| crystal | symmetry | system | functional | remark | result | experimental value |
|---|---|---|---|---|---|---|
| 4H-silicon carbide | P6₃mc | -3% biaxial strain in the (0001) plane | PBEsol+D3 | - | reciprocal of the direction-averaged inverse hole effective mass 0.749 m0; energy relative to the unstrained structure 37.52 meV/atom; mean biaxial stress (tension positive) -20.39 GPa | unstrained SiC (4H, P63mc): hole mass 1 m_e (density-of-states) |
| Al5Ga2N7 | R3m | - | LDA | - | reciprocal of the direction-averaged inverse hole effective mass 0.800 m0 | - |
| ScSbSe₃ | - | 2D sheet | PBE | - | reciprocal of the direction-averaged inverse hole effective mass 0.417 m0 | - |
| BaSrZr2O6 | Amm2 | +4.5% biaxial strain in the (001) plane, other dimensions held | PBEsol | doubtful | reciprocal of the direction-averaged inverse hole effective mass 1.553 m0 | - |
| Ti₂SiGeO₈ | Imm2 | - | PBEsol | - | reciprocal of the direction-averaged inverse hole effective mass 1.610 m0 | - |
| Sc2InAlO6 | R3 | -1% biaxial strain in the (0001) plane | LDA | doubtful | reciprocal of the direction-averaged inverse hole effective mass 1.800 m0 | - |
| WSe₃ (tungsten triselenide) | P4/ncc | - | RPBE | - | reciprocal of the direction-averaged inverse hole effective mass 1.617 m0 | - |
| HfTiO4 | I41md | +0.75% biaxial strain in the (001) plane | PBEsol | - | reciprocal of the direction-averaged inverse hole effective mass 2.474 m0; energy relative to the unstrained structure 1.324 meV/atom; mean biaxial stress (tension positive) 2.762 GPa | - |